Calculated properties

crystal & symmetry & case & method & volume [Å³/atom] \\
\hline
Ba2CaSi6 & R-3 & - & PBEsol & 23 \\
monoclinic Br$_2$I$_2$Sn & C2/c, monoclinic & at 1.5 GPa & HSE06+D3(BJ) & 35 \\